At the DFT-PBEsol level, rhombohedral Cd3ZnTe4 [No. 160] shows a hole effective mass (harmonic mean over directions) of 0.147 m_0.
According to DFT-PBEsol, CaSnO3 [R-3] (-4.5% biaxial strain in the (0001) plane, other dimensions held) (remark: doubtful) has a hole effective mass (harmonic mean over directions) of 2.342 m_0.
At the DFT (r2SCAN) level, chalcopyrite AgGaS2 (biaxially strained by +1.6% in the (100) plane, cell otherwise fixed) shows a hole effective mass (harmonic mean over directions) of 0.526 m_0, a strain energy of 4.537 meV/atom and a ⟨σ_∥⟩ (tension positive) of 2.166 GPa.